First-principles data

- β-Si3N4(10-10) with 4.5 NH2 and 4.5 NH per nm², band of the wag of NH2 bonded to Si (mixed with the motion of the slab's own bonds; 6 modes per cell), 1.3 nm² cell: DFT-PBEsol (remark: not checked against measurements; less sure, as it couples to atoms that were held; rough, from few k-points) infrared intensity (per cell, summed over both in-plane directions) 2500 km/mol
- alpha-cristobalite SiO₂ (101) surface carrying 4.9 × 10¹⁴ single silanols/cm², band of the scissor of CH2 bonded to C and Mo (one mode per cell) at the reacting site after the step O-MoCl4* + AlEt3 → O-MoEtCl3* + AlEt2Cl (earlier: MoCl5 binds at O-H and loses Cl as HCl), cell area 1.6 nm²: r2SCAN+rVV10 (remark: not checked against measurements; the product may have lower forms) infrared intensity (per cell, field normal to the surface) 4.4 km/mol
- bare Si(001)-2×1, band of the Ge-H stretch of GeH2 bonded to C and Si (the higher in wavenumber of 2 such; one mode per cell) at the reacting site after the step GeH3CH3(g) → GeH2CH3* + H* (at the two atoms of one dimer (bare Si and bare Si)), cell area 2.4 nm²: rev-vdW-DF2 (remark: not checked against measurements; the product may have lower forms) infrared intensity (per cell, field normal to the surface) 32 km/mol
- TiN(111), with a full layer of O in the places of the next N, band of the symmetric Ti-O stretch of O bonded to three Ti (the lower in wavenumber of 2 such; 11 modes per cell), cell area 0.9 nm²: r2SCAN+rVV10 (remark: not checked against measurements; an idealized termination) infrared intensity (per cell, field normal to the surface) 0.0 km/mol
- amorphous InGaZnO₄ surface with 6.9 OH groups per nm², band of the rock of CH3 bonded to C (mixed with the skeletal bend at Al bonded to C and three O; the 4th highest in wavenumber of 4 such; one mode per cell) at the reacting site before the step O-AlMe(OiPr)* + H2O → O-Al(OH)(OiPr)* + CH4 (earlier: AlMe2(OiPr) monomer binds at O-H and loses Me as CH4), cell area 1.2 nm²: DFT-PBEsol (remark: not checked against measurements; one small patch, and a learned potential made the glass) infrared intensity (per cell, field normal to the surface) 2.7 km/mol
- clean Si0.5Ge0.5(001)-2×1, band of the rock of GeH3 bonded to Si (mixed with the motion of the slab's own bonds; 2 modes per cell) at the reacting site after the step GeH4(g) → GeH3* + H* (at the two atoms of one dimer (bare Si and bare Si)), 2.5 nm² cell: r2SCAN+rVV10 (remark: not checked against measurements; the product may have lower forms) infrared intensity (per cell, field normal to the surface) 1.2 km/mol
- hydroxyl-covered (0001) face of alpha-Al₂O₃ with 15.3 bridged OH groups/nm², band of the bend of OH bonded to two Al and Mo (one mode per cell) at the reacting site before the step O-H* + (O)2MoF4* → (O)3MoF3* + HF (earlier: MoF6 binds at O-H and loses F as HF, then the grafted group loses F as HF to another O-H), cell area 1.4 nm²: r2SCAN+rVV10 (remark: not checked against measurements; less sure, as it couples to atoms that were held) infrared intensity (per cell, field normal to the surface) 7.1 km/mol
- pristine m-ZrO₂(-111) surface, band of the symmetric C-H stretch of CH3 bonded to N (one mode per cell) at the reacting site after the step SiMe3(NMe2) → SiMe3* + NMe2*, cell area 1.3 nm²: DFT-PBEsol (remark: not checked against measurements; the product may have lower forms; rough, from few k-points) infrared intensity (per cell, summed over both in-plane directions) 44 km/mol
- bare AlN(10-10), band of the antisymmetric C-H stretch of CH3 bonded to N (mixed with the C-H stretch of CH3 bonded to N; the 2nd highest in wavenumber of 3 such; 7 modes per cell) at the reacting site after the step Hf(NMe2)4 → Hf(NMe2)3* + NMe2*, cell area 0.9 nm²: DFT-PBEsol (remark: not checked against measurements; the product may have lower forms) infrared intensity (per cell, field normal to the surface) 28 km/mol
- H₂S-covered zinc-blende ZnS(110) (one molecule per topmost Zn, degree of dissociation into SH and H equal to 1/3), band of the S-H stretch of weakly hydrogen-bonded SH bonded to Zn (one mode per cell), cell area 1.2 nm²: rev-vdW-DF2 (remark: not checked against measurements) infrared intensity (per cell, field normal to the surface) 5.8 km/mol
- bare Ir(111), band of the symmetric C-H stretch of CH3 bonded to Ir (one mode per cell) at the reacting site before the step Me* + H* → CH4 (earlier: CH4 dissociates at a bond to H), 1.0 nm² cell: DFT-PBEsol (remark: not checked against measurements) infrared intensity (per cell, field normal to the surface) 1.9 km/mol
- H–Ge(100)(2×1) with one Ge–H bond per dimer atom, band of the bend of GeH bonded to three Ge (2 modes per cell) at the reacting site before the step Ge-H* + Hf(NEtMe)4 → Ge-NEtMe* + HfH(NEtMe)3, cell area 1.3 nm²: DFT-PBEsol (remark: not checked against measurements; rough, from few k-points) infrared intensity (per cell, summed over both in-plane directions) 1100 km/mol
- bare Ru(0001), band of the Mo-O stretch of O bonded to Mo and Ru (one mode per cell) at the reacting site after the step MoO2Cl* → MoO2* + Cl* (earlier: MoO2Cl2 dissociates at its bond to Cl), 1.0 nm² cell: DFT-PBEsol (remark: not checked against measurements; the product may have lower forms) infrared intensity (per cell, field normal to the surface) 0.1 km/mol